First-principles data

formula, space group, case, theory, result
Ni3Cu, "Imm2, #44", "(100)-oriented surface, 7.4 Å thick layer", HSE06, density of states within about 0.2 eV of the Fermi level 0.229 states/eV per atom; spin polarisation near the Fermi level 32.60 %; largest spin moment on one atom 0.971 μB
Fe3CoNi6, "P2_1/m, #11", "(010)-oriented surface, 6.0 Å thick layer", r2SCAN+rVV10, density of states within about 0.2 eV of the Fermi level 0.729 states/eV per atom; spin polarisation near the Fermi level -59.52 %; largest spin moment on one atom 3.216 μB
LaPtGa3, "I4mm, #107", "(100)-oriented surface, 6.5 Å thick layer", PBEsol, density of states within about 0.2 eV of the Fermi level 0.682 states/eV per atom
LaRhNiGa2, "P4/nmm, #129", -, PBEsol, density of states within about 0.2 eV of the Fermi level 0.585 states/eV per atom; shear modulus (Hill average) 38.49 GPa; Young's modulus (Hill average) 104.3 GPa; elastic constant C11 174.9 GPa; elastic constant C12 85.71 GPa; elastic constant C13 95.99 GPa